Computed values

crystal & symmetry & case & functional & remark & defect formation energy [eV] \\
\hline
Ca$_{2}$Pt$_{3}$Sb & R$\bar{3}$m & Sb$_{Ca}^{×}$ center, 24-atom host supercell, chemical potentials taken from the elemental phases & DFT-HSE06 & doubtful: it includes the strain energy of another functional's geometry & 1.74 \\
Ba$_{2}$Au$_{2}$SnAs & P$\bar{6}$m2 & Va$_{Au}^{×}$ center (next to 3 As), 24-atom host supercell, chemical potentials taken from the elemental phases & DFT-HSE06 & doubtful: it includes the strain energy of another functional's geometry & 1.03 \\
In4Al4As3Sb5 & Cm & neutral As-on-Al antisite (next to 1 As and 3 Sb), 32-atom cell, from the pure elements & r2SCAN+SOC & doubtful: it includes the strain energy of another functional's geometry & 1.88 \\
ScHf2Co4Si4 & C2/m & neutral Hf-on-Co antisite, 33-atom cell, from the pure elements & r2SCAN+rVV10 & doubtful: it includes the strain energy of another functional's geometry & 1.76 \\
LiGaAs$_{2}$O$_{7}$ & C2 & Va$_{O}^{×}$ center (site 1 of 4), 33-atom host supercell, chemical potentials taken from the elemental phases & DFT-PBEsol & - & 2.54 \\
In$_{3}$GaAl$_{2}$P$_{6}$ & Cm & P$_{Al}^{×}$ center (site 2 of 2), 36-atom host supercell, chemical potentials taken from the elemental phases & DFT (LDA) & doubtful: it includes the strain energy of another functional's geometry & 2.97 \\
HfSnPt$_{2}$S$_{8}$ & P1 & S$_{Pt}^{×}$ center (site 2 of 2), 24-atom host supercell, chemical potentials taken from the elemental phases & r2SCAN+D3(BJ) & - & 2.98 \\
CdHg5S6 & P1 & neutral Hg-on-S antisite (next to 2 Hg), 24-atom cell, from the pure elements & r2SCAN+D3(BJ) & - & 1.98 \\
LaNi3GaB & P-31m & neutral Ga vacancy, 36-atom cell, from the pure elements & DFT-PBEsol & doubtful & 1.14 \\
MgY$_{2}$ZrO$_{6}$ & P2$_{1}$/c & Va$_{Mg}^{×}$ center, 40-atom host supercell, chemical potentials taken from the elemental phases & DFT-HSE06 & doubtful: it includes the strain energy of another functional's geometry & 10.65 \\
YPd9In2 & P4/mmm & neutral Pd vacancy (site 2 of 4), 24-atom cell, from the pure elements & DFT-PBEsol & - & 1.24 \\
Sn$_{3}$PtS$_{6}$Te$_{2}$ & Cm & Va$_{S}^{×}$ center (site 1 of 4), 24-atom host supercell, chemical potentials taken from the elemental phases & BEEF-vdW & - & 1.47 \\
Cd6ZnS2Se5 & R3m & neutral Zn-on-Cd antisite (site 1 of 6), 42-atom cell, from the pure elements & SevenNet-0 (machine-learned potential) & - & -0.17 \\
NiIn$_{2}$GeO$_{6}$ & R3 & Ni$_{Ge}^{×}$ center, 40-atom host supercell, chemical potentials taken from the elemental phases & DFT-HSE06 & - & 3.27 \\
PtNiAgAl$_{3}$ & P3m1 & Ag$_{i}^{×}$ center, 24-atom host supercell, chemical potentials taken from the elemental phases & r2SCAN+SOC & doubtful: it includes the strain energy of another functional's geometry & 1.70 \\
CaPd$_{6}$In$_{6}$ & C2/m & Ca$_{In}^{×}$ center (6-fold site), 26-atom host supercell, chemical potentials taken from the elemental phases & DFT-PBEsol & - & 0.18 \\
Ca$_{2}$Pd$_{4}$ZnSb$_{3}$ & P$\bar{4}$m2 & Va$_{Pd}^{×}$ center (site 1 of 3), 30-atom host supercell, chemical potentials taken from the elemental phases & PET-OMAD-S (machine-learned potential) & - & 1.11 \\
RhZnSn & F$\bar{4}$3m & Zn$_{i}^{×}$ center, 24-atom host supercell, chemical potentials taken from the elemental phases & DFT-HSE06 & doubtful: it includes the strain energy of another functional's geometry & -0.18 \\
TiNbMo2N4 & P-6m2 & neutral Mo vacancy, 32-atom cell, from the pure elements & MACE-MPA-0 (machine-learned potential) & - & 1.54 \\
Mg6InGa5 & C2/m & neutral Ga interstitial, 24-atom cell, from the pure elements & optB86b-vdW & doubtful: it includes the strain energy of another functional's geometry & 1.00 \\
ZnBi$_{2}$MnO$_{6}$ & R3 & Va$_{Bi}^{×}$ center (site 2 of 2), 30-atom host supercell, chemical potentials taken from the elemental phases & DFT-PBEsol & - & 4.66 \\
SrAu$_{2}$In & P6$_{3}$/mmc & H$_{i}^{×}$ center, 32-atom host supercell, chemical potentials taken from the elemental phases & r2SCAN+SOC & doubtful: it includes the strain energy of another functional's geometry & -0.17 \\
Ga$_{2}$Al$_{3}$BAs$_{6}$ & Cm & Ga$_{i}^{×}$ center, 72-atom host supercell, chemical potentials taken from the elemental phases & DFT (LDA) & doubtful: it includes the strain energy of another functional's geometry & 1.03 \\
AuTlSb & Pna21 & neutral Tl vacancy (site 2 of 2), 24-atom cell, from the pure elements & DFT-HSE06 & doubtful: it includes the strain energy of another functional's geometry & 0.58 \\
VPd$_{6}$Sb & P4/mmm & Sb$_{V}^{×}$ center, 32-atom host supercell, chemical potentials taken from the elemental phases & DFT-r2SCAN & - & -0.24 \\
InAl$_{5}$As$_{5}$Sb & Cm & Va$_{As}^{×}$ center (site 1 of 5), 36-atom host supercell, chemical potentials taken from the elemental phases & r2SCAN+rVV10 & doubtful & 4.16 \\
CsKSeF$_{6}$ & P312 & Cs$_{i}^{×}$ center, 27-atom host supercell, chemical potentials taken from the elemental phases & MACE-MPA-0 (machine-learned potential) & - & -1.93 \\
Sr$_{2}$Cu$_{3}$Se$_{2}$O$_{2}$ & I4/mmm & Va$_{Sr}^{×}$ center, 36-atom host supercell, chemical potentials taken from the elemental phases & DFT-r2SCAN & doubtful: a missing or small moment may come from starting with too little spin, or none & 5.53 \\
BiI & P$\bar{1}$ & Va$_{I}^{×}$ center (site 3 of 4), Bi-rich limit, 32-atom supercell & MACE-MPA-0+D3(BJ) (machine-learned potential) & - & 1.08 \\
Ti$_{4}$MoIr$_{3}$ & I4/mmm & Va$_{Ir}^{×}$ center (site 1 of 2), 32-atom host supercell, chemical potentials taken from the elemental phases & mBEEF & doubtful: it includes the strain energy of another functional's geometry & 3.96 \\
Sc$_{3}$CoAu$_{2}$ & P4/mmm & Sc$_{Co}^{×}$ center, 24-atom host supercell, chemical potentials taken from the elemental phases & DFT-r2SCAN & doubtful & 1.84 \\
Y$_{8}$GaTe$_{4}$S$_{3}$ & R$\bar{3}$m & N$_{i}^{×}$ center, 32-atom host supercell, chemical potentials taken from the elemental phases & r2SCAN+SOC & doubtful: it includes the strain energy of another functional's geometry & -1.06 \\